Computed values

According to DFT (PBEsol), the (11-20) surface plane of rhombohedral Ni3Cu (R-3m) (4.9 Å film) has a surface energy of 2.58 J/m^2.
According to LDA (VWN), cubic SrY2O4 (strontium yttrium oxide) (Fd-3m) has a directionally averaged hole effective mass (harmonic mean) of 1.536 mₑ.